Task: estimate the PBEsol+SOC result for a two-dimensional crystal of PuCl3 (remark: doubtful).
Answer: average DOS within approximately ±0.2 eV of the Fermi level 1.952 states/eV per atom

Q: What does LDA give for Ta2Mo3 (space group C2/m)?
A: The average DOS within approximately ±0.2 eV of the Fermi level is 0.555 states/eV per atom.

Q: What does r²SCAN+rVV10 give for HfH4 (space group C2/c) (at 2 GPa)?
A: The average DOS within approximately ±0.2 eV of the Fermi level is 0.045 states/eV per atom.

Q: What does BLYP give for Au6In2SnSb (space group P-6m2)?
A: The average DOS within approximately ±0.2 eV of the Fermi level is 0.469 states/eV per atom.

Q: What does HLE17 give for ordered Cd0.25Zn0.75Pt (space group I4/mmm)?
A: The average DOS within approximately ±0.2 eV of the Fermi level is 0.197 states/eV per atom.

Q: What does GGA-PBEsol give for Ti2Nb2MoNi (space group P4mm) (biaxially strained by +3% in the (110) plane, cell otherwise fixed)?
A: The average DOS within approximately ±0.2 eV of the Fermi level is 1.092 states/eV per atom, the strain energy per atom is 29.48 meV per atom and the ⟨σ_∥⟩ (tension positive) is 9.573 GPa.

Q: What does GGA-PBEsol give for LaNi4Si (space group Cmmm)?
A: The average DOS within approximately ±0.2 eV of the Fermi level is 0.614 states/eV per atom.

Q: What does GGA-PBEsol give for Y2Co2CPb2 (space group C2/m)?
A: The average DOS within approximately ±0.2 eV of the Fermi level is 0.679 states/eV per atom.

Q: What does r²SCAN give for AuZn2Sn (space group P4/mmm)?
A: The average DOS within approximately ±0.2 eV of the Fermi level is 0.370 states/eV per atom, the Fermi velocity averaged over the Fermi surface is 11.86 10⁵ m/s, the elastic tensor component C11 is 78.05 GPa, the elastic tensor component C12 is 77.05 GPa, the elastic tensor component C13 is 73.90 GPa and the elastic tensor component C33 is 83.22 GPa.

Q: What does r²SCAN give for AlB2-type ZrB2 ([1-100] axis strained uniaxially by -1%)?
A: The average DOS within approximately ±0.2 eV of the Fermi level is 0.102 states/eV per atom, the strain energy per atom is 1.757 meV per atom and the axial stress under uniaxial loading (tensile positive) is -5.590 GPa.

Q: What does r²SCAN give for CoPd4Ga5 (space group P4/mmm)?
A: The average DOS within approximately ±0.2 eV of the Fermi level is 0.365 states/eV per atom, the spin polarization around the Fermi energy is -3.00 % and the max. atomic spin moment m_s is 0.977 μB.

Task: estimate the GGA-PBEsol result for Hf2VNiSi4 (space group Pmm2) (using the Hf2TiNiSi4 cell parameters).
Answer: average DOS within approximately ±0.2 eV of the Fermi level 0.608 states/eV per atom

Q: What does WC give for Mg2PdAl (space group P4/mmm)?
A: The average DOS within approximately ±0.2 eV of the Fermi level is 0.340 states/eV per atom and the Fermi velocity averaged over the Fermi surface is 9.314 10⁵ m/s.

Task: estimate the MS2 result for CdTaNi2 (space group P4/mmm).
Answer: average DOS within approximately ±0.2 eV of the Fermi level 0.460 states/eV per atom and Fermi velocity averaged over the Fermi surface 4.384 10⁵ m/s

Task: estimate the HSE result for LaAu6Si2 (space group P4/mmm) (biaxially strained by +1.6% in the (001) plane).
Answer: average DOS within approximately ±0.2 eV of the Fermi level 0.334 states/eV per atom and ⟨σ_∥⟩ (tension positive) 0.797 GPa

Task: estimate the LDA result for Ca2CrO4 (space group I4/mmm) (+1.5% shear deformation between [110] and [001]).
Answer: average DOS within approximately ±0.2 eV of the Fermi level 0.331 states/eV per atom, spin polarization around the Fermi energy 85.04 % and max. atomic spin moment m_s 1.584 μB